Computed values

Compound; Symmetry; Theory; Remark; Magnetization M [μ_B/atom]
Y4CoSi2; P-3, #147; r²SCAN; -; 0.2
CoSO3·5H2O; P1, #1; r²SCAN+rVV10; the magnetic order is undecided; 0.1
AlGe5; R-3m; r²SCAN; -; 0.0
ZrRu2O6; P21/c, #14; r²SCAN; -; 0.0
Ba3MoS6; P1; r²SCAN; -; 0.0
Ni2Fe2O5; C2/m, #12; r²SCAN+U; -; 0.0
Zn2PN3; Imm2; r²SCAN; -; 0.0
ScRh2As2; I4/mmm; r²SCAN; -; 0.0
Ni2WO4(O2); Pbcn, #60; r²SCAN+U; -; 0.0
CuCoF3; R-3c, #167; r²SCAN+U; -; 0.0
Y2PtSe4; P212121, #19; r²SCAN+rVV10; -; 0.0
Tb2Er2Fe2NiCuC4; P-4m2; r²SCAN; 4f moments left out; 0.0
Zr2Mn3Ga; R-3m, #166; r²SCAN; -; 0.0
V2ZnSn2; Amm2, #38; r²SCAN; -; 0.0
ZnSnS; P3; r²SCAN+rVV10; -; 0.0
GaRhF6; P-421m, #113; r²SCAN; -; 0.0